First-principles data

TiSi(101)/Si(001) interface by r2SCAN (remark: an idealized interface; this method failed its lab check) → electron SBH 0.44 eV, barrier height for hole injection from the contact 0.34 eV
cubic ThN(100) on top of hexagonal BeO(10-10) by r2SCAN+rVV10 with HSE06 band edges (remark: this method failed a lab check: a barrier's change between two metals on one substrate) → ΦBn 3.55 eV, ΦBp 6.04 eV
P63/mmc NiAs(10-10) on P3121 GeO2(10-11) by r2SCAN+rVV10 with HSE06 band edges (remark: this method failed a lab check: a barrier's change between two metals on one substrate) → ΦBn 1.38 eV, ΦBp 4.05 eV
ZrIr3/SiGe(110) Schottky junction by r2SCAN with HSE06 band edges (remark: this method failed its lab check) → ΦBn 0.60 eV, ΦBp 0.44 eV
hcp Er(0001) on top of anti-Ruddlesden-Popper Ca4P2O(001) by r2SCAN+rVV10 with HSE06 band edges (remark: this method failed a lab check: a barrier's change between two metals on one substrate; 4f levels left out) → ΦBn -0.04 eV, ΦBp 2.08 eV
TaC(100)/monolayer ZrSe2 by r2SCAN+rVV10 with HSE06 band edges (remark: this method failed a lab check: a barrier's change between two contacts, against spectra) → ΦBn 0.22 eV, ΦBp 0.822 eV
NiGa on N-terminated diamond(001) by r2SCAN with HSE06 band edges (remark: this method failed its lab check) → ΦBn 3.26 eV, ΦBp 2.04 eV
V3Si/Si(001) Schottky junction, with Te segregation by r2SCAN with HSE06 band edges (remark: this method failed its lab check) → ΦBn 0.39 eV, ΦBp 0.73 eV
Ag/InGaAs2(110) Schottky junction by r2SCAN with HSE06 band edges (remark: this method failed a lab check: a barrier's change between two contacts on one III–V crystal; this method failed a lab check: a barrier's change between two nitrides or other such compounds on Si or Ge) → ΦBn 0.16 eV, ΦBp 0.36 eV
R-3m PtCoO2(0001) on Fm-3m AgCl(111) by r2SCAN+rVV10 with HSE06 band edges (remark: this method failed a lab check: a barrier's change between two metals on one substrate) → ΦBn 0.30 eV, ΦBp 2.06 eV
CaAu5 on 4H-SiC(000-1) by r2SCAN with HSE06 band edges (remark: this method failed its lab check) → ΦBn 1.00 eV, ΦBp 2.14 eV
B_Si at the Al(001)/Si(001) interface, 1.69×10¹⁴ atoms/cm² by HSE06 (remark: a lone dopant may differ; an idealized interface; the same calculation in r2SCAN failed its lab check) → electron SBH 0.97 eV, barrier height for hole injection from the contact 0.18 eV
RhIn/F-terminated diamond(001) Schottky junction by r2SCAN with HSE06 band edges (remark: this method failed its lab check) → ΦBn 1.13 eV, ΦBp 4.16 eV
Ni2Si/BAs(001) Schottky junction by r2SCAN with HSE06 band edges (remark: this method failed a lab check: a barrier's change between two contacts on one III–V crystal; this method failed a lab check: a barrier's change between two nitrides or other such compounds on Si or Ge) → ΦBn 1.31 eV, ΦBp 0.46 eV
Ni3Si/Si(001) Schottky junction, with W segregation by r2SCAN with HSE06 band edges (remark: this method failed its lab check) → ΦBn 0.59 eV, ΦBp 0.53 eV
orthorhombic SrRuO3(100) on top of trigonal BaMg2Sb2(10-11) by r2SCAN+rVV10 with HSE06 band edges (remark: this method failed a lab check: a barrier's change between two metals on one substrate) → ΦBn 1.10 eV, ΦBp 0.07 eV
tetragonal TiAl(110) on top of δ-ZnCl2(010) by r2SCAN+rVV10 with HSE06 band edges (remark: this method failed a lab check: a barrier's change between two metals on one substrate) → ΦBn 1.56 eV, ΦBp 4.01 eV
Au(111)/HfO2(110) (polar orthorhombic hafnia structure) by r2SCAN+rVV10 with HSE06 band edges → ΦBn 3.58 eV; vs measured: Au on HfO2: Schottky barrier for electrons = 3.7 eV (film, internal photoemission)
Sc5Si3/Si(001) Schottky junction, with Te segregation by r2SCAN with HSE06 band edges (remark: this method failed its lab check) → ΦBn 0.20 eV, ΦBp 0.91 eV
cubic Yb(100) on top of TiO2(112) (I41/amd) by r2SCAN+rVV10 with HSE06 band edges (remark: this method failed a lab check: a barrier's change between two metals on one substrate) → ΦBn 0.17 eV, ΦBp 3.42 eV
TiN/Ga2AsSb(110) Schottky junction by r2SCAN with HSE06 band edges (remark: this method failed a lab check: a barrier's change between two contacts on one III–V crystal; this method failed a lab check: a barrier's change between two nitrides or other such compounds on Si or Ge) → ΦBn 0.01 eV, ΦBp 0.41 eV
Ag(111)/LiNbO3(11−20) (lithium niobate type) by r2SCAN+rVV10 with HSE06 band edges → ΦBn 0.83 eV
trigonal Sc2C(0001) on top of tetragonal InGaAs2(112) [zincblende (110)] by r2SCAN+rVV10 with HSE06 band edges (remark: this method failed a lab check: a barrier's change between two metals on one substrate) → ΦBn -0.08 eV, ΦBp 0.64 eV
TaSi2/InAs(110) Schottky junction by r2SCAN with HSE06 band edges (remark: this method failed a lab check: a barrier's change between two contacts on one III–V crystal; this method failed a lab check: a barrier's change between two nitrides or other such compounds on Si or Ge) → ΦBn -0.27 eV, ΦBp 0.52 eV